an isolated pair of neutral P and Ba atoms, lowest electronic state found, spin-unrestricted / scalar-relativistic r2SCAN (remark: spin-contaminated, so the true ground state's may differ) / net number of unpaired spins (0.25 Å apart): 3 / net number of unpaired spins (0.3 Å apart): 3
isolated system of one neutral germanium atom and one neutral molybdenum atom, lowest electronic state found, spin-unrestricted / scalar-relativistic MP2 (remark: unlike r2SCAN's) / net number of unpaired spins (0.45 Å apart): 0.00 / net number of unpaired spins (1.2 Å apart): 0.00 / net number of unpaired spins (1.3 Å apart): 2 / net number of unpaired spins (1.8 Å apart): 2 / net number of unpaired spins (2 Å apart): 0.00
isolated system of one neutral aluminum atom and one neutral chlorine atom, lowest electronic state found, spin-unrestricted / scalar-relativistic ωB97M-V (remark: unlike r2SCAN's) / net number of unpaired spins (0.6 Å apart): 0.00
isolated system of one neutral technetium atom and one neutral bismuth atom, lowest electronic state found, spin-unrestricted / scalar-relativistic r2SCAN / net number of unpaired spins (0.4 Å apart): 0.00 / net number of unpaired spins (0.45 Å apart): 2 / net number of unpaired spins (0.6 Å apart): 0.00 / net number of unpaired spins (0.7 Å apart): 0.00 / net number of unpaired spins (0.8 Å apart): 0.00 / net number of unpaired spins (0.9 Å apart): 0.00